crystal & symmetry & case & theory & remark & result & experiment \\
\hline
Hf$_{2}$Mn$_{3}$Ga & P6$_{3}$/mmc & - & r2SCAN & - & cell parameter a 4.925 Å; c 8.182 Å; density ρ 11.43 g/cm^3; ⟨d$_{NN}$⟩ 2.532 Å; shortest interatomic contact 2.297 Å & - \\
CuPSe & Pnma & - & r2SCAN & - & cell parameter a 11.51 Å; unit cell dimension b 3.722 Å; c 5.411 Å; density ρ 4.970 g/cm^3; ⟨d$_{NN}$⟩ 2.225 Å; mean Cu–neighbor distance (4 nearest neighbors) 2.351 Å & - \\
Hf2MoSi2 & P4/mbm & - & r2SCAN & - & cell parameter a 6.655 Å; c 3.747 Å; density ρ 10.19 g/cm^3; ⟨d$_{NN}$⟩ 2.541 Å; mean Hf–neighbor distance (6 nearest neighbors) 2.724 Å & - \\
Ca$_{3}$Ir$_{4}$Sn$_{4}$ & I$\bar{4}$2m & substitutional antimony impurity at the tin site, 1/12 substitution & PBEsol & - & cell parameter a 7.970 Å; c 7.964 Å; average bond length at the dopant site (4 nearest neighbors) 2.585 Å; relative change in mean atomic volume -0.068 % & - \\
SrMg$_{2}$F$_{6}$ & P$\bar{3}$1m & - & PBEsol & - & cell parameter a 5.248 Å; c 5.155 Å; density ρ 3.379 g/cm^3; ⟨d$_{NN}$⟩ 2.042 Å; shortest interatomic contact 1.993 Å & - \\
Sb2SeTe2 & Pnma & - & PBEsol & - & cell parameter a 9.903 Å; unit cell dimension b 5.963 Å; c 11.21 Å & - \\
PuPt2Si2 & Cmme & Sb substituting for Si (4-fold site), 1 in 12 & PBEsol & not the ground state & cell parameter a 5.974 Å; unit cell dimension b 5.987 Å; c 9.771 Å; average bond length at the dopant site (4 nearest neighbors) 2.577 Å; relative change in mean atomic volume 2.361 % & - \\
ordered HfTa$_{0.25}$Nb$_{0.75}$N$_{2}$ & Pm & substitutional tungsten impurity at the hafnium site (site 3 of 4), 1/8 substitution & r2SCAN & - & cell parameter a 7.630 Å; unit cell dimension b 3.029 Å; c 7.629 Å; average bond length at the dopant site (6 nearest neighbors) 2.194 Å; relative change in mean atomic volume -1.016 % & - \\
φ-AgIn$_{2}$ & I4/mcm & - & r2SCAN & doubtful: the k-mesh, or the interpolation on it, may be too coarse & cell parameter a 6.923 Å; c 5.608 Å & a = 6.869, c = 5.604 Å (tetragonal) \\
Ba2In6Sn & P-3m1 & - & r2SCAN & - & cell parameter a 6.863 Å; c 6.690 Å; density ρ 6.586 g/cm^3; ⟨d$_{NN}$⟩ 3.168 Å; shortest interatomic contact 3.004 Å & - \\
Sc$_{2}$SiTe & R$\bar{3}$m & substitutional arsenic impurity at the silicon site, 1/7 substitution & r2SCAN & - & cell parameter a 3.995 Å; c 20.09 Å; average bond length at the dopant site (6 nearest neighbors) 2.748 Å; relative change in mean atomic volume -0.139 % & - \\
Mg$_{2}$Cd$_{4}$HgSe$_{7}$ & R3m & substitutional iodine impurity at the selenium site (site 3 of 7), 1/28 substitution & r2SCAN & - & cell parameter a 4.325 Å; c 74.31 Å; average bond length at the dopant site (4 nearest neighbors) 3.049 Å; relative change in mean atomic volume 1.587 % & - \\